DFT results

Q: What does r2SCAN molecular dynamics give for the recoil ejection of H from the surface of germanium (100)-(2×1) whose dimers each carry one OH and one hydrogen, with all OH on one side of the row (H atom 0.66 Å below the topmost atom, with 1 H-Ge bond to the surface, 3.303 eV recoil along the outward surface normal, 1.28 nm² cell, 0 K, single trajectory)?
A: The normal kinetic energy of the H atom at 2.27 fs is 2.29 eV, the normal kinetic energy of the H atom at 5.27 fs is 1.01 eV, the normal kinetic energy of the H atom at 9.77 fs is 0.45 eV and the normal kinetic energy of the H atom at 16.11 fs is 0.22 eV.

Task: estimate the ωB97M-V//ωB97X-D3(BJ) result for the gas-phase dissociation ScCp2(SH)⁻ → ScCp2⁻ + SH (remark: not checked against measurements; a ground state's spin is unsure).
Answer: fragmentation energy at 0 K 4.54 eV

Q: What does r2SCAN on HSE06 geometries give for the Ga-Ti pair (Ga(Zr)–Ti(Zr)) in m-zirconia (charge 0, spin 1/2, about C1 symmetry, nucleus: O with 1 Ga at 1.92 Å, 1 Ti at 2.02 Å and 1 Zr at 2.13 Å, 2.49 Å from the atom with the most spin) (remark: a lower, rearranged state exists)?
A: The ¹⁷O quadrupole coupling constant is 3.82 MHz and the net spin within the atom's Voronoi cell is 0.066 electrons.

Task: estimate the r2SCAN molecular dynamics result for a recoiling S atom in MoS2 (2H polytype, bonded to 3 Mo, 150-atom cell at 0 K, at r2SCAN+rVV10's lattice, kicked along [-0.11 -0.89 1 -0.55], 104° from pointing at a bonded neighbour, on a line that passes 1.1 Å from the S atom 4.7 Å ahead) (remark: not checked against measurements).
Answer: excess energy of the relaxed damaged cell over the undamaged cell following a recoil of 14.3 eV 6.69 eV

Task: estimate the PBEsol on r2SCAN geometries result for Au diffusing interstitially in Nb₄N₃ (space group I4/mmm, No. 139) (remark: not checked against measurements).
Answer: migration energy in the (001) plane 3.67 eV, upper bound on the migration barrier for three-dimensional diffusion 4.41 eV and solution energy at the highest saddle point, relative to bulk Au 8.73 eV

Task: estimate the rev-vdW-DF2 result for tetrakis(dimethylamino)tin on bare copper (100) (coverage 0.99 per nm², reacted: split into SnC6H18N3 (on Cu) and C2H6N (on Cu), 1 Sn-N bond opened) (remark: the same calculation in r2SCAN+rVV10 missed its lab check; other products may be lower).
Answer: adsorption energy with surface reaction, referenced to the gas-phase molecule (exothermic negative) -2.97 eV

Task: estimate the r2SCAN result for an O atom (bonded to 1 Ga and 2 Zn at 1.82 to 1.95 Å) in a-Ga-Zn-O (cation ratio Ga:Zn = 1:5) (pristine, quenched model 5) (remark: such values missed their lab check; a learned potential made the glass).
Answer: ¹⁷O C_Q 4.24 MHz and η_Q 0.71

Task: estimate the rev-vdW-DF2 result for Ta(CH₃O)₃(NH₂)* + H* → Ta(CH₃O)₂(NH₂)* + CH₃OH* on the N-terminated ε-TaN(101̄1) surface (remark: this method puts whole depositions too far uphill).
Answer: reaction energy with each species adsorbed separately 1.53 eV

Task: estimate the harmonic transition-state theory on optB88-vdW//rev-vdW-DF2 result for the reaction Ni(Me-amd)2* → Ni(Me-amd)* + Me-amd* on Al/Ni-terminated NiAl(110) precovered with 7.3 CH3 per nm² (1.64 nm² cell, Me-amd: N,N'-dimethylacetamidinate) (remark: the same calculation in rev-vdW-DF2 missed its lab check on clean surfaces' barriers; any barrier to entering the layer is left out; may be too fast, as any rise to the separated fragments isn't counted).
Answer: decadic logarithm of the reactive sticking coefficient at 300 °C in the absence of blocking by the layer -1.6

Q: What does DD-r2SCAN give for the Be-H pair (Be(Ga)–Hᵢ) in monoclinic gallium oxide (most stable configuration of each charge state) (remark: the supercell may bias an open shell's anisotropy; not checked against measurements)?
A: The P_min (q = +1, E_F at VBM), lowest principal value of the elastic dipole tensor P_ij (P > 0 for expansion) is -9.4 eV, the middle eigenvalue of the elastic dipole tensor, charge state +1, E_F at the valence band maximum (positive for lattice expansion) is -6.2 eV and the maximum eigenvalue of the elastic dipole tensor P_ij for q = +1 and E_F = E_VBM (positive = expansive) is -0.2 eV.

Task: estimate the rev-vdW-DF2 result for NO adsorbed on the Rh(111) surface with 1.9 preadsorbed EtCp ligands per nm² (surface cell area 1.57 nm²).
Answer: net QTAIM charge on the adsorbate -0.61 e, change in work function due to adsorption 0.16 eV and largest harmonic frequency of the adsorbed species 1392 cm⁻¹

Task: estimate the rev-vdW-DF2//r2SCAN+rVV10 result for the reaction SiH2(NHtBu)2 → SiH2(NHtBu)* + NHtBu* (dissociative adsorption) on bare Si(100), with buckled dimers (p(2×2)) (1.18 nm² cell) (remark: not checked against measurements).
Answer: binding energy of the reactant to the surface (negative if bound) -1.89 eV, reaction energy ΔE_r with respect to the isolated reactants -2.41 eV and energy of reaction from the separated reactants to the product, minimized over the sites tried -2.89 eV